At the PET-MAD-S 1.6+D3(BJ) (machine-learned potential) level, CuAgGa2Se4 (I-4) shows a Hill-averaged shear modulus G_H of 21.01 GPa, a Young's modulus E in the Hill approximation of 56.63 GPa, an E_mix (ref. CuGaSe2 and AgGaSe2, both I-42d) of 9.286 meV atom⁻¹, a Poisson's ratio (Hill) of 0.348, a polycrystalline longitudinal sound velocity of 3.983 km s⁻¹ and an isotropic aggregate V_S of 1.925 km s⁻¹. According to MACE-MPA-0+D3(BJ) (machine-learned potential), InAl2NP2 (I-4m2) has a Hill-averaged shear modulus G_H of 37.69 GPa, a Young's modulus E in the Hill approximation of 101.3 GPa, a single-crystal elastic constant C11 of 177.0 GPa, a single-crystal elastic constant C12 of 67.67 GPa, a single-crystal elastic constant C13 of 90.51 GPa and a single-crystal elastic constant C33 of 129.8 GPa. According to PBEsol, LuScTa2O8 (P2) has a Hill-averaged shear modulus G_H of 63.48 GPa, a Young's modulus E in the Hill approximation of 168.3 GPa, a highest Gamma-point phonon wavenumber of the calculated cell of 812.4 cm-1, an E_mix (ref. ScTaO4 and LuTaO4, both P2/c) of 9.891 meV atom⁻¹, a Poisson's ratio (Hill) of 0.326 and a polycrystalline longitudinal sound velocity of 5.479 km s⁻¹. At the HSE06 level, Ti3Fe5RuSi2Ge (Cm) shows a Hill-averaged shear modulus G_H of 175.4 GPa, a Young's modulus E in the Hill approximation of 427.9 GPa, an E_mix (ref. Ti3Fe5RuSi3 and Ti3Fe5RuGe3, both Imm2) of 0.431 meV atom⁻¹, a Poisson's ratio (Hill) of 0.220, a polycrystalline longitudinal sound velocity of 7.943 km s⁻¹ and an isotropic aggregate V_S of 4.761 km s⁻¹. According to PET-OMat-S (machine-learned potential), Sr2Ni4MgZn5 (Cmmm) has a Hill-averaged shear modulus G_H of 34.08 GPa, a Young's modulus E in the Hill approximation of 88.15 GPa, a highest Gamma-point phonon wavenumber of the calculated cell of 308.4 cm-1, an E_mix (ref. SrNi2Zn3 and SrNi2Mg3, both P6/mmm) of -0.778 meV atom⁻¹, a Poisson's ratio (Hill) of 0.293 and a polycrystalline longitudinal sound velocity of 4.392 km s⁻¹. At the PET-OMat-S (machine-learned potential) level, CuPdCo8Ni (Cm) shows a Hill-averaged shear modulus G_H of 81.60 GPa, a Young's modulus E in the Hill approximation of 212.6 GPa, a highest Gamma-point phonon wavenumber of the calculated cell of 260.9 cm-1, an E_mix (ref. Pd2Co8Ni and Cu2Co8Ni, both C2/m) of -3.508 meV atom⁻¹, a Poisson's ratio (Hill) of 0.302 and a polycrystalline longitudinal sound velocity of 5.573 km s⁻¹. According to PET-OMat-S (machine-learned potential), Ca2GaAl2 (C2/m) has a Hill-averaged shear modulus G_H of 27.18 GPa, a Young's modulus E in the Hill approximation of 67.39 GPa, a Poisson's ratio (Hill) of 0.240, a polycrystalline longitudinal sound velocity of 5.353 km s⁻¹, an isotropic aggregate V_S of 3.131 km s⁻¹ and a Θ_D (elastic) of 356.3 K. According to LDA, gamma-H4NI has a Hill-averaged shear modulus G_H of 10.87 GPa, a Young's modulus E in the Hill approximation of 26.93 GPa, a single-crystal elastic constant C11 of 33.83 GPa, a single-crystal elastic constant C12 of 14.59 GPa, a single-crystal elastic constant C13 of 8.13 GPa and a single-crystal elastic constant C33 of 27.46 GPa. According to rigid-ion Morse (force field), Al2Ge2O7 (P21/c) has a Hill-averaged shear modulus G_H of 64.21 GPa, a Young's modulus E in the Hill approximation of 164.8 GPa, a Poisson's ratio (Hill) of 0.284, a polycrystalline longitudinal sound velocity of 7.135 km s⁻¹, an isotropic aggregate V_S of 3.922 km s⁻¹ and a Θ_D (elastic) of 580.8 K. According to rev-vdW-DF2, Pt2TeSCl4 (P1) has a Hill-averaged shear modulus G_H of 13.13 GPa, a Young's modulus E in the Hill approximation of 33.32 GPa, a highest Gamma-point phonon wavenumber of the calculated cell of 375.0 cm-1, an E_mix (ref. PtTeCl2 and PtSCl2, both P-1) of 13.11 meV atom⁻¹ and a Poisson's ratio (Hill) of 0.268. According to PET-OMAD-S (machine-learned potential), V2W6Sn (Immm) has a Hill-averaged shear modulus G_H of 92.31 GPa, a Young's modulus E in the Hill approximation of 245.6 GPa, a highest Gamma-point phonon wavenumber of the calculated cell of 278.9 cm-1, an E_mix (ref. V8Sn and W8Sn, both I4/mmm) of -18.99 meV atom⁻¹, a Poisson's ratio (Hill) of 0.331 and a polycrystalline longitudinal sound velocity of 4.825 km s⁻¹. At the r2SCAN level, W2S5O (I4/mmm) shows a Hill-averaged shear modulus G_H of 46.93 GPa, a Young's modulus E in the Hill approximation of 124.2 GPa, a Poisson's ratio (Hill) of 0.323, a polycrystalline longitudinal sound velocity of 6.043 km s⁻¹, an isotropic aggregate V_S of 3.088 km s⁻¹ and a Θ_D (elastic) of 362.5 K.